Computed values

Q: What does r2SCAN give for copper gold sulfide (CuAu<sub>3</sub>S<sub>2</sub>) (space group R-3m)?
A: The computed bandgap is 2.14 eV.

Q: What does HSE06 give for LiGaSi2N4 (space group P21)?
A: The computed bandgap is 5.27 eV.

Task: estimate the HSE06 result for lithium bismuth oxide (LiBiO<sub>2</sub>) (space group Ibam).
Answer: computed bandgap 3.20 eV

Task: estimate the r2SCAN+rVV10 result for Ta5C4 (space group P-3m1).
Answer: computed bandgap 0.00 eV

Q: What does HSE06 give for silver manganese chloride (AgMnCl<sub>3</sub>) (space group R3c)?
A: The computed bandgap is 4.42 eV.

Q: What does r2SCAN+U give for lithium iron oxide (Li<sub>5</sub>Fe<sub>3</sub>O<sub>8</sub>) (space group P1)?
A: The computed bandgap is 0.49 eV.

Q: What does HSE06 give for B2O3 (space group P3121)?
A: The computed bandgap is 8.36 eV.
Experimentally, B2O3 (α, hexagonal, P3121) has a band gap of 9.0 eV.

Q: What does r2SCAN give for cesium neodymium cadmium telluride (CsNdCdTe<sub>3</sub>) (space group Cmcm) (remark: 4f levels left out)?
A: The computed bandgap is 1.88 eV.